Q: What does HSE06 on r2SCAN geometries give for a Ga atom (bonded to 4 O; to 5 O without the defect; 2.93 Å from the defect) at an O vacancy (charge +2; the missing O was bonded to 1 Ga and 3 Zn; nearest metals Zn at 2.1 Å, Zn at 2.6 Å, Zn at 2.7 Å, Ga at 2.9 Å and In at 3.5 Å) in InGaZnO$_4$ (amorphous) (remark: such values missed their lab check; a learned potential made the glass)?
A: The C_Q (e²qQ/h) of ⁷¹Ga is -26.5 MHz.

Q: What does ωB97M-V//r2SCAN+rVV10 give for the reaction Zr-O-H* + HfCl4 → Zr-O-HfCl3* + HCl (next cycle's ligand exchange; following O-H* + ZrCl4 → O-ZrCl3* + HCl and then O-ZrCl3* + H2O → O-ZrCl2(OH)* + HCl and then O-ZrCl2(OH)* + H2O → O-ZrCl(OH)2* + HCl and then O-ZrCl(OH)2* + H2O → O-Zr(OH)3* + HCl; the grafted Zr is bonded to one O and one OH of the surface) on SiO$_2$(101) surface (α-cristobalite) bearing 4.9 OH/nm² as single silanols (1.63 nm² cell) (remark: not checked against measurements)?
A: The energy of adsorption before reaction, with negative values for bound states is -2.19 eV, the E$_{rxn}$ (separated products vs. separated reactants) is -0.66 eV, the reaction energy from separated reactants to separated products, best site found is -0.80 eV, the reaction energy ΔE, separated reactants → adsorbed products (before desorption) is -0.89 eV and the desorption energy of the gas-phase product is 0.23 eV.